LAK + Boltzmann transport with a constant mean free path run on arsenopyrite-type cobalt diantimonide, r2SCAN-optimized geometry with lattice parameters b < a < c (remark: the same calculation in r2SCAN missed its lab check; its Fermi surface is small, so slight doping could change this greatly) finished: Hall carrier density at 295 K from the absolute value of the average Hall coefficient = 0.0810 ×10²² cm⁻³, Hall mobility per nm of mean free path at 295 K = 4.81 cm2/V·s
HSE06 (relaxed in HSE06) run on an interstitial N2 molecule in amorphous In-Zn oxide (In:Zn = 1:2), at a site beside a void where it rests at charge 0 as an N2 molecule, with N bonded to no metal, and N bonded to no metal, Fermi level at the conduction band minimum, against N2 gas (remark: a learned potential made the glass; not checked against measurements; without dispersion; one site in one model) finished: charged-state formation energy (q = 0) = 1.12 eV
rev-vdW-DF2 on r2SCAN+rVV10 geometries run on one He atom on unsupported pristine monolayer WS₂ in the 1H phase (remark: r2SCAN+rVV10 missed its lab check on the few such cases measured) finished: physisorption binding energy Eb (negative for a bound state) = -0.024 eV, energy at the in-pore minimum relative to the free gas = 5.73 eV
PBE0-D3(BJ)//ωB97X-D3(BJ) run on the gas-phase dissociative electron attachment e⁻ + SiH2(nBu) → SiH2⁻ + nBu (remark: not checked against measurements) finished: 0 K thermochemical threshold energy = 1.51 eV
LAK on r2SCAN geometries run on amorphous InGaZnO₄ quenched at 3 K/ps, Ga atom (bonded to 4 O at 1.80 to 1.92 Å), quenched, defect-free, sample ID 1 (remark: such values missed their lab check; a learned potential made the glass) finished: C_Q(⁷¹Ga) = 19.7 MHz
r2SCAN+rVV10//rev-vdW-DF2 run on monoclinic hafnia (remark: not checked against measurements) finished: ΔHf(298 K) from Hf(s) and O₂(g, 1 bar), harmonic approximation = -3.855 eV per atom
PBE0-D3(BJ)//ωB97X-D3(BJ) run on gas-phase dissociative ionization e⁻ + SiH3(SMe) → SiH2(SMe) + H⁺ + 2 e⁻ (remark: not checked against measurements) finished: 0 K thermochemical threshold energy = 17.22 eV
r2SCAN+rVV10 run on bare TiN(100), reaction MoCl5 → MoCl5* (between the inhibitors) at a full inhibitor layer of methanethiol (bound by MeSH → CH3S* + ½ H2; 6.2 per nm²), 1.78 nm² cell (remark: not checked against measurements; its electronic state is in doubt; the adsorbed precursor is ionized, so this holds only at about one per cell; the top may be a constrained point on the way into the layer) finished: surface reaction barrier starting from the adsorbed state = 0.29 eV